First-principles data

Compound; Space group; Case; Method; Remark; Result
Ca2PtGe2; #12; -; r2SCAN+SOC; -; average DOS within approximately ±0.4 eV of the Fermi level 0.390 states/eV per atom
La6Al2NO; #225; -; PBEsol; -; average DOS within approximately ±0.4 eV of the Fermi level 0.588 states/eV per atom
La3Ir8In; R3m; Sn substituting for In, 1 in 4; HSE06; -; average DOS within approximately ±0.4 eV of the Fermi level 0.672 states/eV per atom
La7Bi3N2; #139; neutral antisite Bi on the La sublattice (site 1 of 3), 24-atom supercell; HISS; -; average DOS within approximately ±0.4 eV of the Fermi level 0.546 states/eV per atom
CuFe2S3; #62; P-on-S substitution (next to 2 Cu and 2 Fe), 1-in-12 replacement; optB88-vdW; doubtful: the run may have ended in a false, metastable or unconverged electronic or spin state; average DOS within approximately ±0.4 eV of the Fermi level 0.709 states/eV per atom
WTiC2; #157; Nb-on-Ti substitution (3-fold site), 1-in-9 replacement; HSE06; -; average DOS within approximately ±0.4 eV of the Fermi level 0.293 states/eV per atom
TiRhCo4; F-43m; Zr substituting for Ti, 1 in 4; PBEsol; -; "average DOS within approximately ±0.4 eV of the Fermi level 1.264 states/eV per atom; spin polarization P close to the Fermi level -57.39 %; M_tot per cell 24.56 μ_B; largest local spin magnetic moment μ_spin 1.546 μ_B"
VIr3; Pm-3m; Ga substituting for Ir, 1 in 24; HSE06; -; average DOS within approximately ±0.4 eV of the Fermi level 0.381 states/eV per atom
Ge2C; I41/amd; -; HSE06; -; average DOS within approximately ±0.4 eV of the Fermi level 0.078 states/eV per atom
LaTiAlGe2; #119; neutral antisite Ti on the Al sublattice, 25-atom supercell; HSE06; -; average DOS within approximately ±0.4 eV of the Fermi level 0.513 states/eV per atom
Ni3Cu3Al2; #160; Pt-on-Cu substitution (next to 4 Al, 1 Cu and 3 Ni), 1-in-12 replacement; HSE06; -; average DOS within approximately ±0.4 eV of the Fermi level 0.357 states/eV per atom
CuAl2-type Ta2Ni; #140; -; r2SCAN+rVV10; -; average DOS within approximately ±0.4 eV of the Fermi level 0.834 states/eV per atom
Y6Ge2BiTe3; #12; neutral antisite Bi on the Ge sublattice, 36-atom supercell; PBEsol; doubtful: it relaxed to a cell whose proportions differ from the given one's by over 8%; average DOS within approximately ±0.4 eV of the Fermi level 0.271 states/eV per atom
TiPt4S3Se7; #156; -; r2SCAN+D3(BJ); doubtful: the average over energy may be far from the value at the Fermi level itself, and can even change the other way; average DOS within approximately ±0.4 eV of the Fermi level 0.195 states/eV per atom
CrB-type YSi; Cmcm; La substituting for Y, 1 in 16; PBEsol; -; average DOS within approximately ±0.4 eV of the Fermi level 0.564 states/eV per atom
Ba2Zn4In3Sn; #21; -; PBEsol; -; average DOS within approximately ±0.4 eV of the Fermi level 0.410 states/eV per atom
ZrCuAl; #187; neutral antisite Cu on the Al sublattice, 36-atom supercell; HSE06; -; average DOS within approximately ±0.4 eV of the Fermi level 0.500 states/eV per atom
CoPt3Ni2Al6; #12; Cd-on-Al substitution (next to 2 Co, 2 Ni and 4 Pt), 1-in-12 replacement; r²SCAN; not the ground state; "average DOS within approximately ±0.4 eV of the Fermi level 0.326 states/eV per atom; spin polarization P close to the Fermi level -6.95 %; M_tot per cell 3.352 μ_B; largest local spin magnetic moment μ_spin 1.536 μ_B"
Mo3VSe7Te; #8; I-on-Se substitution (site 3 of 5), 1-in-28 replacement; SOGGA11; -; average DOS within approximately ±0.4 eV of the Fermi level 0.396 states/eV per atom
Ba2Pd3AuSn4; P-4m2; neutral Pd interstitial, 30-atom cell; PBEsol; -; average DOS within approximately ±0.4 eV of the Fermi level 0.503 states/eV per atom
Ge5Si2C; #6; Al-on-Ge substitution (site 4 of 5), 2.5% Al doping; r2SCAN+D3(BJ)-ATM; -; average DOS within approximately ±0.4 eV of the Fermi level 0.112 states/eV per atom
Hf2Ge; #189; neutral H in an interstitial position, 27-atom supercell; r²SCAN; -; average DOS within approximately ±0.4 eV of the Fermi level 0.379 states/eV per atom
In3AlN3P; P3m1; -; r²SCAN; -; average DOS within approximately ±0.4 eV of the Fermi level 0.079 states/eV per atom
Hf3GeCN; #164; O-on-N substitution, 12.5% O doping; PBEsol; -; average DOS within approximately ±0.4 eV of the Fermi level 0.312 states/eV per atom